{"compound": "clean TiN(100)", "system": "reaction RuO4 → RuO3* + O* at a full inhibitor layer of CF3COOH (bound by CF3COOH → C2O2F3* + ½ H2; 5.6 per nm²), surface cell area 1.78 nm²", "method": "optB88-vdW//r2SCAN+rVV10", "remark": "not checked against measurements; other bonds change too; the inhibitors move aside, over an unknown barrier", "reaction energy to the adsorbed products, relative to the separated reactants [eV]": 0.41}
{"compound": "gaseous ZrClI", "system": "name: chloroiodozirconium", "method": "binary-encounter-Bethe (BEB) theory on Hartree-Fock orbitals with an ωB97M-V threshold", "remark": "not checked against measurements; its ionization threshold is unsure; Hartree-Fock's electronic state may differ from DFT's", "peak electron-impact TICS [Å²]": 13.3, "energy of the electron-impact ionisation cross-section maximum [eV]": 58}
{"compound": "ruthenium", "space_group": "P6₃/mmc, No. 194", "system": "under equibiaxial tensile strain in the (101̄0) plane, relaxed along the normal", "method": "r2SCAN meta-GGA", "initial biaxial modulus [GPa]": 708}
{"compound": "a-HfO₂ (6.7 OH/nm²)", "system": "reaction HfCl4 → HfCl3* + Cl* at a full inhibitor layer of trimethoxy(phenyl)silane (bound by SiPh(OMe)3 + H* → SiC8H11O2* + CH4O; 2.5 per nm²), A = 1.19 nm², P = 10 Pa", "method": "transition-state theory on HSE06-D3(BJ)//r2SCAN+rVV10", "remark": "not checked against measurements; an unconfirmed saddle; one patch of a glass that a learned potential made; with estimated vibrations", "log10 of the surface reaction rate constant relative to the adsorbed state, k in s⁻¹, T = 250 °C": -7.1}
{"compound": "graphite cut parallel to the (0001) plane", "system": "one impact of a neutral 14 eV Ar atom, 60° off-normal incidence, aimed along a line 1.42 Å from one top-layer C atom and 1.17 Å from another, substrate temperature 0 K, depths relative to the highest substrate atom, negative above it", "method": "r2SCAN molecular dynamics", "remark": "one trajectory, not a mean", "projectile KE after 45.6 fs [eV]": 10.15, "projectile KE after 51.2 fs [eV]": 9.62, "projectile KE after 70.3 fs [eV]": 9.54, "projectile KE after 89.4 fs [eV]": 9.66, "projectile KE after 117.9 fs [eV]": 9.67, "projectile KE after 137 fs [eV]": 9.67}
{"compound": "amorphous In-Ga-Zn-O (In:Ga:Zn = 2:1:1)", "system": "Zn atom (bonded to 4 O; 3.88 Å from the defect) at interstitial H (charge -1; as H on metal; nearest metals Zn at 1.6 Å, Ga at 1.8 Å, In at 3.0 Å, In at 3.2 Å and Zn at 3.3 Å)", "method": "LAK on r2SCAN geometries", "remark": "such values missed their lab check; a learned potential made the glass; usually not the lowest form at this charge", "⁶⁷Zn NQCC (C_Q) [MHz]": -15.2}
{"compound": "clean (111) facet of Cu", "system": "reaction [C8H17S]* + Ru(EtCp)2 → EtCp* + [C8H17S]Ru(EtCp) (Ru(EtCp)2 = bis(ethylcyclopentadienyl)ruthenium) at a full inhibitor layer of 1-octanethiol (bound by OctSH → C8H17S* + ½ H2; 6.1 per nm²), less one molecule per cell,, surface cell area 1.48 nm²", "method": "r2SCAN+rVV10", "remark": "not checked against measurements", "ΔE_r for non-interacting reactants going to non-interacting products [eV]": 3.33}
{"compound": "AbA-BaB-AbA polytype of 3-layer MoS₂", "system": "stacking notation starts at the bottom, capitals mark anions", "method": "DFT-LDA", "remark": "not checked against measurements; the LDA lacks long-range dispersion", "interlayer binding energy per unit area per interface [meV Å⁻²]": 12.97}